Task: estimate the rev-vdW-DF2 result for orthorhombic TaPtSe5 (space group Cmcm).
Answer: density of states within about 0.4 eV of the Fermi level 0.298 states/eV per atom